Computed values

Co3MoTeO8 (P21212) / r²SCAN+U+rVV10 / volume 12.3 Å³/atom
Zn₈Se₇S (F4̄3m, cubic) / HSE06 / calculated band gap 2.39 eV
Mg₃ScN₃ (Pmma, orthorhombic) / r²SCAN / formation energy -1.14 eV/atom
Mn2Pt3S6 (R-3m) / r²SCAN / largest atomic moment 3.99 μB / magnetisation 0.39 T / size of the spin polarisation at Fermi level 90 % / lead of parallel spins over the best other order 118 meV per magnetic atom
TaPt₂B (P2₁/m, monoclinic) / r²SCAN / net magnetic moment 0.00 μB/atom
Y2Pt2Te5 (C2/m) / r²SCAN+rVV10 / volume 29.5 Å³/atom
CrSnF₇ (Cmme, orthorhombic) / r²SCAN+U+rVV10 / largest atomic moment 2.38 μB / magnetisation 0.00 T / lead of parallel spins over the best other order -1 meV per magnetic atom
Cs₃AgI₂ (P3̄m1, trigonal), (011̄5)-oriented surface / r²SCAN / work function 2.03 eV
CuNiFeKrS₄ (P1, triclinic) / r²SCAN+rVV10 / volume 19.7 Å³/atom
Sn2VO3(BO3) (P-1) / r²SCAN+rVV10 / volume 11.8 Å³/atom
Pb₄OSe₃ (Pm3̄m, cubic), (110)-oriented surface / r²SCAN+rVV10 (remark: perhaps lowered by a distortion) / surface energy 0.23 J/m2
Co₂B₂O₃Se₃ (P3̄c1, trigonal) / r²SCAN+rVV10 / net magnetic moment 0.00 μB/atom